DFT results

PBEsol run on α-Ga4GeO8 [C2/m], P substituting for O (P_O) (next to 1 Ga and 2 Ge), 1 in 24 finished: net spin magnetic moment per cell = 1 μB, maximum local spin moment = 0.407 μB
LDA run on Al3As6BGa2 [Cm], neutral Al self-interstitial (Al_i), 72-atom cell finished: net spin magnetic moment per cell = 1 μB, maximum local spin moment = 0.370 μB